Computed values

| Formula | Case | Functional | Remark | Result |
|---|---|---|---|---|
| m-Hf<sub>0.5</sub>Zr<sub>0.5</sub>O<sub>2</sub> (110) slab in vacuum (P21/c, 8 cation layers) | alternating Hf and Zr planes, 1 HF adsorbed per 38 Å² cell on each surface | r2SCAN+rVV10 | not checked against measurements; sensitive to the arrangement of H | effective coordination number (ECN) in cation layer 1, counting from the face with higher E<sub>vac</sub> 5.8; effective coordination number (ECN) in cation layer 2, counting from the face with higher E<sub>vac</sub> 6.8; effective coordination number (ECN) in cation layer 3, counting from the face with higher E<sub>vac</sub> 6.7; effective coordination number (ECN) in cation layer 4, counting from the face with higher E<sub>vac</sub> 6.7; effective coordination number (ECN) in cation layer 5, counting from the face with higher E<sub>vac</sub> 6.7; effective coordination number (ECN) in cation layer 6, counting from the face with higher E<sub>vac</sub> 6.7 |
| free-standing rs-AlN(110) (bulk space group Fm-3m, thickness of 10 cation layers) | 2×2 in-plane cell, uptake of 2 H<sub>2</sub>O per face per 46 Å² | r2SCAN+rVV10 | not checked against measurements | CN_eff (cation layer 1 from the surface, two-face average) 4.8; CN_eff (cation layer 2 from the surface, two-face average) 5.8; CN_eff (cation layer 3 from the surface, two-face average) 5.9; CN_eff (cation layer 4 from the surface, two-face average) 6.0; CN_eff (cation layer 5 from the surface, two-face average) 6.0 |
| free-standing β-Ga<sub>2</sub>O<sub>3</sub> (010) slab (C2/m phase) with 9 cation layers | 12.2 x 3.0 x 5.8 Å reference cell for hkl, uncovered surfaces | r2SCAN+rVV10 | not checked against measurements | CN_eff (cation layer 1 from the surface, two-face average) 4.3 |